At the r²SCAN+rVV10 level, AlMe3 adsorbed on bare Si(111), with adatoms and rest atoms (2×2) (coverage 0.65 per nm², intact) (remark: at best metastable, as a reacted form is lower in r2SCAN+rVV10) shows a shortest Al(adsorbate)-Si(surface) bond length of 2.62 Å and a largest Δr(Al–C) upon adsorption of 0.039 Å.